Simulation summary

formula & space group & case & theory & result & measured \\
\hline
Co$_{3}$Si & #63 & (001) surface plane, slab thickness = 3.6 Å & DFT (r2SCAN) & calculated band gap E$_{g}$ 0.0 eV & bulk Co3Si (phase not stated): band gap = 0 eV (metallic, no gap) \\
MgVI$_{4}$ & #10 & 2D sheet, 2L & r²SCAN+D3(BJ) & conduction band minimum below the vacuum level 3.2 eV & - \\